Calculated properties

| Crystal | Space group | System | Functional | Electronic DOS in a window of about ±0.2 eV centered on the Fermi energy [states/eV per atom] |
|---|---|---|---|---|
| (101) La<sub>4</sub>Ba<sub>2</sub>As<sub>3</sub>N<sub>2</sub> surface | I4/mmm, no. 139 | film 14.3 angstroms in thickness | HSE06 | 0.239 |
| Hf<sub>3</sub>Si<sub>2</sub> | - | (101)-oriented film, about 8 Å thick, with zirconium in place of the outermost hafnium | HSE06 | 0.543 |